Crystal  Space group  Theory  Remark  Energy of mixing from Ti2PSe2 and Zr2PSe2 in the R-3m structure [meV/atom]
monoclinic ZrTi3P2Se4  Pm  r²SCAN  doubtful: it includes the strain energy of another functional's geometry  16.75